First-principles data

formula & system & method & remark & stable charge state at the VBM of Si$_{0.75}$Ge$_{0.25}$ [e] & q (E$_{F}$ at Si$_{0.75}$Ge$_{0.25}$ CBM) [e] \\
\hline
H-decorated V_O near the interface of SiO$_{2}$ on Si$_{0.75}$Ge$_{0.25}$(001) strained to match Si & at a depth of 5.6 Å in amorphous SiO$_{2}$ from interface 1 & TASK & one site in one model; shallow levels aren't counted & 1 & 0.00 \\